formula  system  method  remark  intrinsic coercive field from the path's steepest slope (forward) [MV/cm]  intrinsic coercive field from the path's steepest slope (backward) [MV/cm]
wurtzite AlN co-doped with In (16.7% of cation sites) and Gd (16.7% of cation sites)  no applied stress, one quasirandom Al32In8Gd8N48 supercell, single-domain homogeneous reversal by way of the h-BN-type structure  DFT-LDA  the same calculation in r2SCAN+rVV10 missed its lab check; real films switch at far lower fields  26.8  27.6
ZrO2 (polar orthorhombic Pca2₁) doped with Ga on 6.25% of the cation sublattice and charge-balanced by vacancies on 1.56% of O sites  (111) epitaxial film, biaxial strain of +2%, alloy modelled by one Zr30Ga2O63 SQS, spatially uniform switching by oxygen transit through the metal planes, via Pbcm  GGA-PBEsol  the same calculation in r2SCAN+rVV10 missed its lab check; real films switch at far lower fields  14.0  14.9